Ti$_8$NbVCo$_2$ (space group I4/mmm) (+2% biaxial strain in the (001) plane) was studied in HSEsol+SOC, where its computed E$_{gap}$ equals 0.00 eV.
In$_3$Al$_2$N$_3$Sb$_2$ (space group R3m) was studied in HSE, where its ΔE$_f$ equals -0.02 eV per atom.
Within r²SCAN, CdTa$_2$O$_6$ (space group Imm2) is found to have a lowest ω$_{opt}$(Γ) (< 0 if imaginary) of 67.92 cm⁻¹.
InAl$_3$Bi$_4$ (space group P3m1) was studied in SevenNet-l3i5 (machine-learned potential), where its atomic volume equals 35.2 Å3/atom.
B$_2$AsN (space group P$\bar{4}$m2) (+0.5% biaxial strain in the (001) plane) was studied in GFN1-xTB (tight binding), where its computed minimum direct energy gap equals 2.259 eV.
Sc$_3$S$_2$ (space group R$\bar{3}$m) was studied in r²SCAN+rVV10 (remark: doubtful: it includes the strain energy of another functional's geometry), where its ΔE$_f$ equals -1.76 eV per atom.
Within DFT-LDA, In4AlSb5 (space group I-4m2) (remark: doubtful: it includes the strain energy of another functional's geometry) is found to have a ΔE$_f$ of -0.08 eV per atom.
Mg4Zn3O7 (space group I4/mmm) (-4.5% biaxial strain in the (001) plane, other dimensions held) was studied in GGA-PBEsol, where its energy relative to the unstrained structure equals 57.93 meV/atom and its avg. in-plane stress (+ = tension) equals -24.31 GPa.
V$_7$W (space group I4/mmm) was studied in PET-OMat-S (machine-learned potential), where its lowest ω$_{opt}$(Γ) (< 0 if imaginary) equals 122.6 cm⁻¹.
Within PET-OMat-S (machine-learned potential), chalcopyrite CuInS2 (space group I-42d) is found to have a directionally averaged lattice thermal conductivity κ$_L$ at room temperature of 7.344 W/m·K, a lattice thermal conductivity perpendicular to the c axis at room temperature of 7.240 W/m·K, a lattice thermal conductivity κ$_L$ along c at room temperature of 7.553 W/m·K and a directionally averaged lattice thermal conductivity at room temperature without isotope scattering of 7.368 W/m·K. Measurements on CuInS2 (I-42d) find a thermal conductivity of 0.037 W/(cm K) (chalcopyrite).
LiAg$_3$TiSeS$_3$ (space group R3m) was studied in PBEsol+U (remark: doubtful: the cell and its end members may not have kept one structure), where its ΔE$_{mix}$ vs. P$\bar{4}$3m LiAg$_3$TiSe$_4$ and P$\bar{4}$3m LiAg$_3$TiS$_4$ equals -0.812 meV/atom.
Mg2CdO3 (space group P-3m1) (at 2 GPa) was studied in HSE, where its computed E$_{gap}$ equals 3.71 eV.
Within GGA-PBEsol, Rb$_2$Ga$_2$SiGe (space group P$\bar{6}$m2) is found to have a Hill shear modulus of 23.89 GPa, a VRH Young's modulus of 57.73 GPa, an elastic tensor component C$_{11}$ of 102.4 GPa, an elastic tensor component C$_{12}$ of 26.15 GPa, an elastic tensor component C$_{13}$ of 4.99 GPa and an elastic tensor component C$_{33}$ of 47.88 GPa.
Within r²SCAN, KCs$_4$CuO$_2$Se (space group P4/mmm) is found to have an atomic volume of 34.6 Å3/atom.
Within HLE17, PbZn$_4$Se$_5$ (space group Imm2) is found to have an electron effective mass of 0.88 m0.
Ta3WCo2 (space group Fmm2) (+0.75% biaxial strain in the (001) plane) was studied in GGA-PBEsol, where its mean density of states in a window of roughly ±0.2 eV centred on E$_F$ equals 0.859 states/eV per atom, its energy relative to the unstrained structure equals 1.751 meV/atom and its avg. in-plane stress (+ = tension) equals 2.575 GPa.
Mn$_3$FeRu$_2$Ni$_3$Ga$_3$ (space group Imm2) was studied in PBEsol+DMFT, where its largest paramagnetic-state d-shell local moment at long times equals 3.332 μ_B and its maximum short-time (τ = 0) d-shell moment equals 3.543 μ_B.
Within r²SCAN+SOC, Ti6Nb2CN (space group Fm-3m) is found to have an atomic volume of 14.8 Å3/atom.
Within r²SCAN, Mo$_2$CSi (space group Pmm2) is found to have an atomic volume of 12.8 Å3/atom.
Within r²SCAN+D3(BJ), BeCdGeS3O (space group P1) is found to have an average electronic part of the relative permittivity of 5.184 and an isotropically averaged refractive index n(λ → ∞) of 2.277.
Ni$_2$PdIn (space group P4/mmm) (on the lattice of Ni2AuIn) was studied in GGA-PBEsol, where its mean density of states in a window of roughly ±0.2 eV centred on E$_F$ equals 1.110 states/eV per atom, its spin polarization near E$_F$ equals -29.32 % and its largest on-site spin moment equals 0.193 μ_B.
Within rev-vdW-DF2, Li$_2$HgSiS$_2$Se$_2$ (space group C2) is found to have an electron effective mass of 0.20 m0.
Within LAK, MnIrCoPb (space group F-43m) (at 12 GPa) is found to have an atomic volume of 15.1 Å3/atom.
SnSi$_9$ (space group I$\bar{4}$) was studied in r²SCAN, where its lowest ω$_{opt}$(Γ) (< 0 if imaginary) equals 131.3 cm⁻¹, its directionally averaged lattice thermal conductivity κ$_L$ at room temperature equals 38.02 W/m·K, its lattice thermal conductivity perpendicular to the c axis at room temperature equals 38.18 W/m·K, its lattice thermal conductivity κ$_L$ along c at room temperature equals 37.70 W/m·K and its directionally averaged lattice thermal conductivity at room temperature without isotope scattering equals 40.92 W/m·K.